Calculated properties

| Crystal | Case | Method | Remark | Length of the shortest oxygen–hafnium bond [Å] | Longest O-Hf bond distance [Å] | Bond length between surface O and adsorbate Si [Å] |
|---|---|---|---|---|---|---|
| clean monoclinic HfO2(001) surface | surface O atom (bonded to 2 Hf, and to Si of the adsorbate; 0.1 Å below the adsorbate-free surface's top heavy atom) beside intact adsorbed trisilylamine, coverage 0.95 per nm² | r²SCAN+rVV10 | the surface is metastable, as it has a lower form; at best metastable, as a reacted form is lower; a bond of the surface opens | 2.12 | 2.22 | 1.66 |